With PBEsol (partly with r2SCAN force constants) + T-matrix and Boltzmann transport, we obtain for scandium replacing carbon in 3C-SiC (charge state +1, Sc relaxed off-center, resembling an interstitial–vacancy pair, free-carrier scattering neglected) (remark: the same calculation in r2SCAN missed its lab check on dopants that give free carriers; the defect's scattering is probably a little low; may not be converged in the phonon mesh; rough, as it's largely extrapolated to long waves; from a small supercell, whose images affect the defect strongly) a κ_L at room temperature with 1 × 10²¹ defects/cm³ of 69.0 W m⁻¹ K⁻¹.
With PBEsol (partly with r2SCAN force constants) + T-matrix and Boltzmann transport, we obtain for chromium replacing boron in zinc-blende BN (q = +1, 2 unpaired spins, without phonon-carrier scattering) (remark: the same calculation in r2SCAN missed its lab check on dopants that give free carriers; the defect's scattering is probably a little low; leaves out scattering by the defect's spin or reorientation; from a small supercell, whose images affect the defect strongly) a lattice thermal conductivity κ_L (300 K, 1e17 defects/cm³) of 864 W m⁻¹ K⁻¹, a κ_lat(300 K) at a defect concentration of 1×10¹⁸ cm⁻³ of 834 W m⁻¹ K⁻¹, a κ_ph (T = 300 K, n_def = 1 × 10¹⁹ cm⁻³) of 692 W m⁻¹ K⁻¹, a lattice contribution to the thermal conductivity at room temperature with 1 × 10²⁰ defects per cm³ of 368 W m⁻¹ K⁻¹ and a κ_L at room temperature with 1 × 10²¹ defects/cm³ of 116 W m⁻¹ K⁻¹.
With HSE06 (partly with r2SCAN force constants) + T-matrix and Boltzmann transport, we obtain for magnesium replacing germanium in zinc-blende Ge0.5Si0.5 (No. 216) (ordered cell, defect charge -2, defect density 1e20 cm⁻³, scattering by free carriers not included) (remark: the same calculation in r2SCAN missed its lab check on dopants that give free carriers; the change in the bonds probably reaches beyond the atoms calculated; the real, disordered material conducts heat much less well) a phonon thermal conductivity at room temperature with the defect's mass mismatch but unchanged force constants of 94.3 W m⁻¹ K⁻¹ and a κ_L (300 K, defect IFC perturbation only) of 52.4 W m⁻¹ K⁻¹.
Calculations on Na on Zn's site in wurtzite ZnO (P63mc) (charge -1, no free-carrier scattering, 1e20 defects/cm³, averaged over directions) with PBEsol (partly with r2SCAN force constants) + T-matrix and Boltzmann transport (remark: the same calculation in r2SCAN missed its lab check on dopants that give free carriers; the defect's scattering is probably a little low) yield a κ_L (300 K, defect IFC perturbation only) of 37.1 W m⁻¹ K⁻¹.
Calculations on an aluminum interstitial defect in cubic diamond (C) (1×10²⁰ cm⁻³ of defects in the -1 charge state, neglecting phonon-carrier scattering) with HSE06 (partly with r2SCAN force constants) + T-matrix and Boltzmann transport (remark: the same calculation in r2SCAN missed its lab check on dopants that give free carriers; from a small supercell, whose images affect the defect strongly) yield a lattice thermal conductivity κ_L at room temperature with the defect modeled as a massless force-constant perturbation of 658 W m⁻¹ K⁻¹.
Calculations on chromium replacing zinc in ZnInGaO4 (No. 160) (modeled as ordered, 1 x 10^20 defects per cm^3 of charge +2 and 2 unpaired spins, ignoring phonon scattering by free carriers, mean over all directions) with PBEsol (partly with r2SCAN force constants) + T-matrix and Boltzmann transport (remark: the same calculation in r2SCAN missed its lab check on dopants that give free carriers; the defect's scattering is probably a little low; leaves out scattering by the defect's spin or reorientation; the real, disordered material conducts heat much less well) yield a κ_L (300 K, defect IFC perturbation only) of 19.9 W m⁻¹ K⁻¹.
With PBEsol (partly with r2SCAN force constants) + T-matrix and Boltzmann transport, we obtain for a vacancy on Si's site in beta-Si3N4 (P63/m) (charge -4, no free-carrier scattering, 1e20 defects/cm³) (remark: the same calculation in r2SCAN missed its lab check on dopants that give free carriers; the defect's scattering is probably a little low; this method makes the pure crystal's conductivity far too high; a lower structure may have been missed; this charge state may not be the stable one) a κ_L (⊥ c, 300 K) of 52.5 W m⁻¹ K⁻¹ and a lattice contribution to the thermal conductivity in the c direction at room temperature of 90.2 W m⁻¹ K⁻¹.
Calculations on As on Al's site in wurtzite AlN (P63mc) (neutral, 1e20 defects/cm³, averaged over directions) with HSE06 (partly with r2SCAN force constants) + T-matrix and Boltzmann transport (remark: the same calculation in r2SCAN missed its lab check) yield a phonon thermal conductivity k_ph at room temperature for a Casimir length of 20 nm of 27.2 W m⁻¹ K⁻¹, a phonon thermal conductivity k_ph at room temperature for a Casimir length of 100 nm of 52.4 W m⁻¹ K⁻¹ and a phonon thermal conductivity k_ph at room temperature for a Casimir length of 1000 nm of 76.8 W m⁻¹ K⁻¹.
Calculations on ruthenium replacing gallium in zinc-blende GaAs (No. 216) (1×10²⁰ cm⁻³ of defects in the +1 charge state, neglecting phonon-carrier scattering) with HSE06 (partly with r2SCAN force constants) + T-matrix and Boltzmann transport (remark: the same calculation in r2SCAN missed its lab check on dopants that give free carriers; from a small supercell, whose images affect the defect strongly) yield a phonon thermal conductivity at room temperature with the defect's mass mismatch but unchanged force constants of 42.0 W m⁻¹ K⁻¹.
Calculations on nitrogen replacing arsenic in zinc-blende AlAs (No. 216) (charge state q = 0) with PBEsol (partly with r2SCAN force constants) + T-matrix and Boltzmann transport (remark: the same calculation in r2SCAN missed its lab check) yield a lattice thermal conductivity κ_L (300 K, 1e17 defects/cm³) of 70.4 W m⁻¹ K⁻¹, a κ_lat(300 K) at a defect concentration of 1×10¹⁸ cm⁻³ of 69.6 W m⁻¹ K⁻¹, a κ_ph (T = 300 K, n_def = 1 × 10¹⁹ cm⁻³) of 62.6 W m⁻¹ K⁻¹, a lattice contribution to the thermal conductivity at room temperature with 1 × 10²⁰ defects per cm³ of 39.0 W m⁻¹ K⁻¹ and a κ_L at room temperature with 1 × 10²¹ defects/cm³ of 15.6 W m⁻¹ K⁻¹.
Calculations on silicon replacing gallium in wurtzite GaN (direction-averaged, q = +1, n_def = 1e20 cm⁻³, carrier-phonon scattering not included) with r2SCAN + T-matrix and Boltzmann transport (remark: this method missed its lab check on dopants that give free carriers) yield a phonon thermal conductivity at room temperature with the defect's mass mismatch but unchanged force constants of 177 W m⁻¹ K⁻¹.
With HSE06 (partly with r2SCAN force constants) + T-matrix and Boltzmann transport, we obtain for arsenic replacing oxygen in rock-salt MgO (defect conc. 1E20/cm3, q = +1, 2 unpaired e⁻, excl. free-carrier scattering) (remark: the same calculation in r2SCAN missed its lab check on dopants that give free carriers; the defect's scattering is probably a little low; leaves out scattering by the defect's spin or reorientation) a κ_L (300 K, defect IFC perturbation only) of 35.2 W m⁻¹ K⁻¹.